Within r2SCAN ΔSCF, amorphous InGaZnO4 (cooled at 3 K/ps) (defect-free, quenched sample 4) (remark: such values missed their lab check; a learned potential made the glass) is found to have a change in the average core-level separation E<sub>b</sub>(O 1s) − E<sub>b</sub>(In 3d) compared with the In<sub>2</sub>O<sub>3</sub> crystal of 0.20 eV, a shift in mean XPS binding energy difference (O 1s − Ga 2p), referenced to crystalline β-phase Ga<sub>2</sub>O<sub>3</sub> of -0.19 eV and a change in the average core-level separation E<sub>b</sub>(O 1s) − E<sub>b</sub>(Zn 2p) compared with the ZnO crystal of -0.38 eV.